Calculated properties

| Crystal | Space group | Functional | Calculated band gap [eV] |
|---|---|---|---|
| monoclinic CeCoCr2O8 | Cm, #8 | HSE06 | 1.82 |
| Sr3N2 | Ia-3 | HSE06 | 1.21 |
| triclinic CoPdSe3 | P-1, #2 | HSE06 | 0.00 |
| triclinic C10H12N2O11S2U | P-1, #2 | HSE06 | 4.12 |
| NbSeCl | R3m | HSE06 | 1.48 |
| monoclinic BaPb5Te6 | C2/m, #12 | r2SCAN+rVV10 | 1.39 |
| trigonal PbAm3I8 | P3m1, #156 | HSE06 | 1.47 |
| orthorhombic SrPu2S4 | Cmcm, #63 | HSE06 | 1.71 |
| hexagonal Cs4RbKBi2 | P-6m2, #187 | HSE06 | 0.40 |
| Hf2PtZn | Amm2 | r²SCAN | 0.00 |
| monoclinic Na7Al2Sb5 | P2_1/m, #11 | HSE06 | 0.76 |
| orthorhombic Cs2CuPS4 | Fddd, #70 | HSE06 | 2.75 |
| monoclinic CaCu2V2O8 | P2_1/c, #14 | HSE06 | 3.46 |
| rhombohedral Na4CeY3S8 | R-3m, #166 | HSE06 | 2.79 |
| monoclinic Sr2PdCu2 | C2/c, #15 | r²SCAN | 0.00 |
| monoclinic Ag6Si2O7 | P2_1, #4 | HSE06 | 1.49 |
| orthorhombic Y3GeO7 | C222_1, #20 | HSE06 | 1.64 |
| Sr2CoWO6 | P21/c | HSE06 | 3.35 |
| tetragonal KCdAs | P4/nmm, #129 | GW (G₀W₀@r2SCAN) | 1.02 |
| K2SrSnCl6 | R3 | HSE06 | 4.65 |
| monoclinic Na3GaF6 | P2_1/c, #14 | HSE06 | 8.60 |
| cubic Fr2TlYI6 | Fm-3m, #225 | HSE06 | 3.75 |
| triclinic CaCrP2O7 | P-1, #2 | r2SCAN+U | 2.88 |
| monoclinic Cs3NaAu2P2 | Pm, #6 | HSE06 | 1.28 |
| tetragonal Cs2HgO2 | I4/mmm, #139 | GW (G₀W₀@r2SCAN) | 4.22 |
| cubic GeSi64 | P-43m, #215 | HSE06 | 0.00 |
| hexagonal MnTa4Se8 | P6_3/mmc, #194 | HSE06 | 0.00 |
| C6H5IO | P21/c | HSE06 | 3.23 |
| orthorhombic Cs4SeF2 | Cmcm, #63 | HSE06 | 2.95 |
| monoclinic BiPaS4 | C2/m, #12 | HSE06 | 2.32 |
| monoclinic Pu2HBr3 | C2/m, #12 | r2SCAN+U | 0.00 |
| monoclinic Cu2ZrTeSe2 | C2/m, #12 | HSE06 | 0.63 |